formula & space group & system & functional & Em (Cu_i, lowest-barrier path, HSE06) [eV] \\
\hline
Mg6GeO8 & Cmcm & ion: Cu, by: interstitial, directions: 1 & HSE06 (on a learned potential's structures, which DFT didn't relax again where its forces were small, with any size correction from that potential's own relaxations, and in HSE06's lattice) & 4.79 \\